Simulation summary

A surface Mo atom (bonded to 10 Mo, and to Si of the adsorbate; 0.1 Å below the adsorbate-free surface's top heavy atom) beside the adsorbed product of the step SiCl4 → SiCl3* + Cl* on bare Mo(110) surface (coverage 0.89 per nm²) was studied in r2SCAN+rVV10 (remark: the product may have lower forms), where its minimum bond distance r_min(Mo–Mo) equals 2.65 Å, its maximum Mo–Mo bond length equals 3.20 Å and its r(Mo_surf–Si_ads) equals 2.39 Å.